Al4LaY5 in P4/mmm, (1 0 1) facet, 10.5 Å slab
functional: HSE06 hybrid DFT
WF: 3.51 eV

Ag8Au2Zn, thin film exposing the (001) face, film thickness ~12 Å, plane indexed on the ordered lattice, Cu replacing the outermost Ag atoms
functional: HSE06 hybrid DFT
WF: 4.40 eV

Cu5Ni in Amm2, (0 1 0) facet, 6.3 Å slab
functional: HSE06 hybrid DFT
WF: 4.27 eV

SiTi5 in R32, (10-10) facet, 7.2 Å slab
functional: DFT (PBEsol)
WF: 3.50 eV

CrHf2N4Ti in I-4m2, (1 0 0) facet, 6.6 Å slab
functional: HSE03
WF: 2.44 eV

GaLa2Ni2 in Cmmm, (1 0 0) facet, 9.8 Å slab
functional: DFT (PBEsol)
WF: 3.08 eV

RuTi5 in P63/mmc, (10-10) facet, 14.1 Å slab
functional: r2SCAN-L
WF: 3.80 eV

Al3PtTi2 in P63/mmc, (10-10) facet, 4.5 Å slab
functional: HSE06 hybrid DFT
remark: doubtful
WF: 4.15 eV